| compound | space group | theory | HSE06 equilibrium volume at 300 K with phonon contributions [Å^3/atom] | proportion of the positive thermal expansion contribution cancelled by negative-Grüneisen phonons at 300 K in HSE06 [%] |
|---|---|---|---|---|
| La2InTe | Cmcm | first-order quasi-harmonic phonons in HSE06 (with r2SCAN's k-mesh correction) | 33.85 | 0.00 |